DFT results

| Compound | Space group | Method | Remark | me* [m₀] |
|---|---|---|---|---|
| Cs3ZrF7 | Cm | r²SCAN | - | 0.56 |
| Ba₄CaCu₂O₆(CO₃) | Amm2 | r²SCAN | Its Cu is formally divalent, but has no moment here. Opposed spins weren't tried, and may lie lower and have a far wider gap, so this state and its values may be false | 1.10 |
| C₁₆H₁₆ClNO₂S | P-1 | r2SCAN+rVV10 | - | 4.40 |
| CsCoCrCl₆ | C2 | r2SCAN+U+rVV10 | - | 19.00 |
| C₁₄H₁₀O₂N₂Cl₂ | P-1 | r2SCAN+rVV10 | - | 4.90 |
| C₁₂H₁₅Cl₂O₄P | P2₁ | r2SCAN+rVV10 | - | 11.00 |
| C₁₃H₁₅AlN₂ | P-1 | r2SCAN+rVV10 | - | 5.50 |
| RbHgPuSe3 | Cmcm | r2SCAN+rVV10 | - | 4.90 |